Simulation summary

the surface reaction CH₃CH₂I_ads → CH₂CH₂I_ads + H_ads on Ru(0001) with 2.0 × 10¹⁴ cm⁻² of preadsorbed CH₂CHCHCH₂ (1.02 nm² of surface per periodic cell) was studied in optB88-vdW//rev-vdW-DF2 (remark: the same calculation in rev-vdW-DF2 missed its lab check on clean surfaces' barriers; the saddle is mainly another motion than the bond's breaking; the clean surface's value is doubtful; further bonds break past the saddle; the top lies below the separated reactants or products), where its change in apparent activation energy relative to the clean surface, both measured from the gas phase equals 0.15 eV.
Within optB88-vdW//rev-vdW-DF2, the reaction Rh(cod)(Cp)* → Rh(cod)* + (Cp)* on Rh(211) precovered with 7.9 NH per nm² (1.78 nm² cell, cod: 1,5-cyclooctadiene) (remark: the same calculation in rev-vdW-DF2 missed its lab check on clean surfaces' barriers; it binds differently on the clean surface) is found to have a change in apparent activation energy relative to the clean surface, both measured from the gas phase of 3.70 eV.
Within r2SCAN+rVV10//rev-vdW-DF2, the reaction Ir(CH2CHCHCH2)(Cp)* → Ir(CH2CHCCH2)(Cp)* + H* on Ir(211) precovered with 5.5 H per nm² (1.82 nm² of surface per periodic cell) (remark: the same calculation in rev-vdW-DF2 missed its lab check on clean surfaces' barriers; the clean surface was searched harder than the layer; it binds differently on the clean surface) is found to have a change in apparent activation energy relative to the clean surface, both measured from the gas phase of 1.74 eV.
Within optB88-vdW//rev-vdW-DF2, the reaction BH3* → BH2* + H* on Mo(110) precovered with 2.3 acac per nm² (1.75 nm² cell, acac: acetylacetonate) (remark: the same calculation in rev-vdW-DF2 missed its lab check on clean surfaces' barriers; the layer has a lower arrangement that the search missed; the barrier may be too high, as the path starts above the reactants' lowest state; the clean surface's cell may differ in width) is found to have a change in apparent activation energy relative to the clean surface, both measured from the gas phase of 0.28 eV.